First-principles data

the reaction H2* → 2 H* on Mo/N-terminated β-Mo2N(001) was studied in rev-vdW-DF2 (remark: this method missed its lab check), where its energy barrier for the surface reaction from the adsorbed initial state equals 0.18 eV and its transition-state energy relative to the gas-phase reactant equals -0.39 eV. the reaction Ru(chd)(CO)3* → Ru(chd)(CO)2* + CO* on Ru(0001) precovered with 3.8 NH per nm² (1.59 nm² cell, chd: 1,3-cyclohexadiene) was studied in RPBE//rev-vdW-DF2, where its energy barrier for the surface reaction from the adsorbed initial state equals 0.01 eV, its transition-state energy relative to the gas-phase reactant equals -0.53 eV and its ΔE<sub>a</sub>,app (covered − clean), with gas-phase reference states equals 0.52 eV. Within optB88-vdW//rev-vdW-DF2, CH<sub>2</sub>CHCHCHO* → CH<sub>2</sub>CHCHCO* + H* on Rh(111) (remark: the same calculation in rev-vdW-DF2 missed its lab check) is found to have an energy barrier for the surface reaction from the adsorbed initial state of 0.39 eV. the reaction CH2NH* → CHNH* + H* on W(110) was studied in RPBE//rev-vdW-DF2, where its energy barrier for the surface reaction from the adsorbed initial state equals 0.32 eV and its transition-state energy relative to the gas-phase reactant equals -1.63 eV. Within r²SCAN+rVV10//rev-vdW-DF2, the reaction Ir(hfac)(CO)2* → Ir(CO)2* + hfac* on Ir(111) (hfac: hexafluoroacetylacetonate) (remark: the same calculation in rev-vdW-DF2 missed its lab check; DFT didn't follow the whole path) is found to have an energy barrier for the surface reaction from the adsorbed initial state of 0.81 eV and a transition-state energy relative to the gas-phase reactant of -2.80 eV. the elementary step BHOH* + * → BH* + OH* on Mo(321) was studied in rev-vdW-DF2 (remark: this method missed its lab check), where its energy barrier for the surface reaction from the adsorbed initial state equals 0.42 eV. Within RPBE//rev-vdW-DF2, the reaction TiCpCl2* → TiCl2* + (Cp)* on N/Ti-terminated TiN(100) (remark: DFT didn't follow the whole path) is found to have an energy barrier for the surface reaction from the adsorbed initial state of 1.42 eV. Within optB88-vdW//rev-vdW-DF2, the fragmentation of surface-bound Al(CH₃CH(CH₃)O)Cl₂ into AlCl₂ and CH₃CH(CH₃)O adsorbates on the aluminum-terminated (110) facet of Al₃Ti (remark: the same calculation in rev-vdW-DF2 missed its lab check) is found to have an energy barrier for the surface reaction from the adsorbed initial state of 0.89 eV and a transition-state energy relative to the gas-phase reactant of -1.83 eV. Within r²SCAN+rVV10//rev-vdW-DF2, the reaction Ti(CH3CH(CH3)O)* → Ti* + CH3CH(CH3)O* on Al-terminated γ-TiAl(110) (remark: the same calculation in rev-vdW-DF2 missed its lab check; the energy of spin polarization is rev-vdW-DF2's; the slab's lower magnetic state isn't used) is found to have an energy barrier for the surface reaction from the adsorbed initial state of 1.18 eV. the reaction Sc(CH3CH(CH2)CH3)Cp2* → ScCp2* + CH3CH(CH2)CH3* on Al/Sc-terminated Al3Sc(111) was studied in rev-vdW-DF2 (remark: this method missed its lab check; a pose with a barely broken bond is lower), where its energy barrier for the surface reaction from the adsorbed initial state equals 0.23 eV. the reaction SiCl3* → SiCl2* + Cl* on Ni/Si-terminated NiSi(010) (axes b < a < c) was studied in rev-vdW-DF2 (remark: this method missed its lab check), where its energy barrier for the surface reaction from the adsorbed initial state equals 0.10 eV. the reaction CCCC* → 2 C2* on Ni-terminated δ-Ni2Si(100) (axes b < a < c) was studied in r²SCAN+rVV10//rev-vdW-DF2 (remark: the same calculation in rev-vdW-DF2 missed its lab check), where its energy barrier for the surface reaction from the adsorbed initial state equals 0.88 eV. Within RPBE//rev-vdW-DF2, SiBrN(CH<sub>3</sub>)<sub>2</sub>* → N(CH<sub>3</sub>)<sub>2</sub>* + SiBr* on the Si-terminated (10-11) surface of hexagonal MoSi<sub>2</sub> (remark: the saddle has no imaginary mode on a rigid slab; the surface itself rearranges) is found to have an energy barrier for the surface reaction from the adsorbed initial state of 0.35 eV. Within rev-vdW-DF2, CH<sub>3</sub>OH* → CH<sub>3</sub>* + OH* on Al/Ni-terminated NiAl(110) (remark: this method missed its lab check; a structure isn't fully relaxed) is found to have an energy barrier for the surface reaction from the adsorbed initial state of 1.35 eV and a transition-state energy relative to the gas-phase reactant of 0.63 eV. the reaction CH3NH* → CH3* + NH* on Si-terminated Mo3Si(110) was studied in rev-vdW-DF2 (remark: this method missed its lab check), where its energy barrier for the surface reaction from the adsorbed initial state equals 1.93 eV. the reaction SiH3SiH* → SiH3* + SiH* on Si-terminated Mo5Si3(110) was studied in r²SCAN+rVV10//rev-vdW-DF2 (remark: the same calculation in rev-vdW-DF2 missed its lab check; the saddle is mainly another motion than the bond's breaking), where its energy barrier for the surface reaction from the adsorbed initial state equals 0.56 eV. Within optB88-vdW//rev-vdW-DF2, *IrI<sub>2</sub> → *IrI + *I on the Al/Ir-terminated IrAl(110) facet (remark: the same calculation in rev-vdW-DF2 missed its lab check) is found to have an energy barrier for the surface reaction from the adsorbed initial state of 0.61 eV. the splitting of adsorbed SiHCl into adsorbed SiCl and one hydrogen adatom on the silicon-terminated (210) face of TiSi (axis lengths b < c < a) was studied in rev-vdW-DF2 (remark: this method missed its lab check), where its energy barrier for the surface reaction from the adsorbed initial state equals 0.68 eV. Within r²SCAN+rVV10//rev-vdW-DF2, the reaction Si(CH3)(OCH(CH2N(CH3)2)(CH3))* → SiOCH(CH2N(CH3)2)(CH3)* + CH3* on Ni(111) (remark: the same calculation in rev-vdW-DF2 missed its lab check) is found to have an energy barrier for the surface reaction from the adsorbed initial state of 1.06 eV. Within optB88-vdW//rev-vdW-DF2, *CH<sub>2</sub> → *CH + *H on the Co/Si-terminated CoSi(100) facet (remark: the same calculation in rev-vdW-DF2 missed its lab check) is found to have an energy barrier for the surface reaction from the adsorbed initial state of 0.69 eV. Within rev-vdW-DF2, the reaction TaCp(NH)(CO)2* → TaCp(NH)(CO)* + CO* on N-terminated ε-TaN(10-11) (remark: this method missed its lab check) is found to have an energy barrier for the surface reaction from the adsorbed initial state of 0.37 eV. the reaction CN* → C* + N* on Al-terminated Al3Ta(110) was studied in RPBE//rev-vdW-DF2, where its energy barrier for the surface reaction from the adsorbed initial state equals 1.58 eV. Within RPBE//rev-vdW-DF2, WOCl* → WO* + Cl* on the Si-terminated tetragonal WSi<sub>2</sub>(112) surface is found to have an energy barrier for the surface reaction from the adsorbed initial state of 0.54 eV. Within r²SCAN+rVV10//rev-vdW-DF2, the reaction Ti(CH3)2Cp2* → Ti(cyclo[CCHCHCHCH])(CH3)2(Cp)* + H* on Si-terminated C54-TiSi2(111) (remark: the same calculation in rev-vdW-DF2 missed its lab check) is found to have an energy barrier for the surface reaction from the adsorbed initial state of 1.10 eV and a transition-state energy relative to the gas-phase reactant of 0.39 eV. scission of CH<sub>2</sub>NH* into CH<sub>2</sub>N* and H* on Si-terminated MnP-type RhSi(011) (cell axes ordered b < a < c) was studied in rev-vdW-DF2 (remark: this method missed its lab check), where its energy barrier for the surface reaction from the adsorbed initial state equals 1.04 eV and its transition-state energy relative to the gas-phase reactant equals -0.46 eV. Within rev-vdW-DF2, the reaction star-C4* → CCC* + C* on Al/Rh-terminated RhAl(110) (star-C4: three bare carbon atoms around a fourth) (remark: this method missed its lab check) is found to have an energy barrier for the surface reaction from the adsorbed initial state of 0.87 eV. the reaction SiCHCH2* → CH2CH* + Si* on Al-terminated θ-CuAl2(001) was studied in optB88-vdW//rev-vdW-DF2 (remark: the same calculation in rev-vdW-DF2 missed its lab check; the surface itself rearranges), where its energy barrier for the surface reaction from the adsorbed initial state equals 0.60 eV. the reaction SiH3CH3* → SiH2CH3* + H* on Si-terminated NiSi2(111) was studied in RPBE//rev-vdW-DF2 (remark: the reactant is unbound in this method, so this means little), where its energy barrier for the surface reaction from the adsorbed initial state equals 0.88 eV. Within RPBE//rev-vdW-DF2, the decomposition of the SiCl adsorbate to Cl and Si adatoms on copper (111) is found to have an energy barrier for the surface reaction from the adsorbed initial state of 0.89 eV. Within rev-vdW-DF2, *AlHI → *AlI + *H on the Al/Co-terminated CoAl(110) facet (remark: this method missed its lab check) is found to have an energy barrier for the surface reaction from the adsorbed initial state of 0.01 eV. Within rev-vdW-DF2, the reaction CH* → C* + H* on Ru/Si-terminated CsCl-type RuSi(110) (remark: this method missed its lab check; the surface itself rearranges) is found to have an energy barrier for the surface reaction from the adsorbed initial state of 1.08 eV.